Simulation summary

According to r2SCAN on r2SCAN+rVV10 geometries, a free-standing (110) film of 10 cation layers cut from zinc blende (F-43m) GaN (indexed on a 4.5 × 4.5 × 4.5 Å cell, 2×2 cell, with 3 H2O taken up on each face per 57 Å² cell) (remark: not checked against measurements) has a 0 K formation energy E_form relative to wurtzite bulk (P63mc) and H₂O(g) of 6.9 meV per cation and an energy of the crystal that it was cut from relative to the bulk wurtzite (P63mc) phase of 13.8 meV per cation.